Computed values

Ba3(BO3)As (P63/mmc), electrons / HSE06+SOC / 300 K Seebeck coefficient when doped to 1e+18 carriers per cubic centimeter -574 μV/K / 300 K Seebeck coefficient when doped to 1e+19 carriers per cubic centimeter -377 μV/K / 300 K Seebeck coefficient when doped to 1e+20 carriers per cubic centimeter -189 μV/K / 300 K Seebeck coefficient when doped to 1e+21 carriers per cubic centimeter -79 μV/K
molybdic oxide (Pna21), holes / HSE06+SOC / 300 K Seebeck coefficient when doped to 1e+18 carriers per cubic centimeter 770 μV/K / 300 K Seebeck coefficient when doped to 1e+19 carriers per cubic centimeter 572 μV/K / 300 K Seebeck coefficient when doped to 1e+20 carriers per cubic centimeter 377 μV/K / 300 K Seebeck coefficient when doped to 1e+21 carriers per cubic centimeter 196 μV/K